| compound | space group | case | method | remark | result |
|---|---|---|---|---|---|
| HfN (hafnium mononitride) | Fm$\bar{3}$m | randomly distributed substitutional Ta on Hf sites, 2.9 per 100 lattice sites, or 6% of the Hf sites | PBEsol | - | d$_{min}$(Ta–Ta) 3.05 Å; shortest Ta–Hf distance 3.09 Å; shortest Ta–N distance 2.21 Å; d$_{min}$(Hf–Hf) 3.12 Å; shortest Hf–N distance 2.21 Å; d$_{min}$(N–N) 3.12 Å |
| TaN (tantalum mononitride) | Fm$\bar{3}$m | random distribution of tantalum vacancies, 5.8 per 100 lattice sites, or 12% of the Ta sites | PBEsol | the perfect host distorts too | d$_{min}$(Ta–Ta) 2.73 Å; shortest Ta–N distance 1.85 Å; d$_{min}$(N–N) 2.80 Å |